DFT results

Crystal & Space group & Case & Theory & Remark & Result \\
\hline
monoclinic hafnium(IV) oxide & No. 14 & oxygen-site carbon neighboring hafnium-site tin (CO–SnHf), charge -2, on the O site with 4 Hf at 2.14 to 2.25 Å, atom: Hf with 6 O at 2.08 to 2.27 Å and 1 C at 2.18 Å, 2.2 Å from the defect & HSE06 ΔSCF on r2SCAN geometries & such values missed their lab check, which had only other elements; the frozen core may make Hf's shifts 10 to 20% too large & Hf 4f binding energy shift with respect to the pristine bulk -1.39 eV \\
orthorhombic Hf0.5Zr0.5O2(100) on amorphous SiO2 & - & Hf atom (bonded to 1 H at 1.98 Å and 7 O at 2.06 to 2.26 Å; bonded to the added H; 4.0 Å into the orthorhombic Hf0.5Zr0.5O2 from the interface) at interstitial H (charge -1; 4.1 Å into the orthorhombic Hf0.5Zr0.5O2 from the interface) in a stack & HSE06 ΔSCF & atoms' shifts narrowly missed their lab check; one small model of the interface; the alloy is an ordered stand-in; the frozen core made Hf's shifts 21% too large in test molecules & Hf 4f CLS vs. the same atom with the defect absent -0.40 eV \\
a-HfO$_{2}$/a-Al$_{2}$O$_{3}$ stack & - & Hf atom (bonded to 8 O at 2.03 to 2.76 Å; 2.3 Å into the amorphous HfO2 from the interface) in a stack & HSE06 ΔSCF & atoms' shifts narrowly missed their lab check; one small model of the interface; the frozen core made Hf's shifts 21% too large in test molecules & Hf 4f core-level shift with respect to the mean binding energy in the a-HfO$_{2}$ interior 0.42 eV \\
amorphous HfO$_{2}$ sandwiched between TiN(001) electrodes with 5.2 additional O atoms/nm² & - & Hf atom (bonded to 7 O at 2.07 to 2.36 Å; 2.9 Å from the defect's centre; 2.7 Å into the amorphous HfO2 from the electrode's outer plane) at O on N's site (in the electrode's outer plane) in a stack & LAK ΔSCF on r2SCAN geometries & atoms' shifts narrowly missed their lab check; one small model of the interface; the stack has a lower, rebuilt form; the frozen core made Hf's shifts 21% too large in test molecules & Hf 4f CLS vs. the same atom with the defect absent 0.00 eV \\
a-HfO$_{2}$/a-SiO$_{2}$ stack & - & Hf atom (bonded to 5 O at 1.94 to 2.19 Å and 1 F at 2.33 Å; bonded to the added F; 1.4 Å into the amorphous HfO2 from the interface) at an O vacancy with added F (charge +1; 0.1 Å into the amorphous HfO2 from the interface) in a stack & HSE06 ΔSCF & atoms' shifts narrowly missed their lab check; one small model of the interface; the frozen core made Hf's shifts 21% too large in test molecules & Hf 4f BE shift (reference: mean peak position inside the amorphous HfO$_{2}$, defect absent) 0.34 eV \\
hafnium zirconate (HfZrO$_{4}$) & No. 7 & oxygen-site sulfur (SO), polar orthorhombic phase, Hf and Zr in alternate (001) planes, charge +2, on the O site with 2 Hf at 2.04 to 2.13 Å and 1 Zr at 2.17 Å, atom: Hf with 6 O at 1.97 to 2.20 Å and 1 S at 2.45 Å, 2.4 Å from the defect & PBEsol ΔSCF on r2SCAN geometries & such values missed their lab check, which had only other elements; the frozen core may make Hf's shifts 10 to 20% too large & Hf 4f binding energy shift with respect to the pristine bulk 0.09 eV \\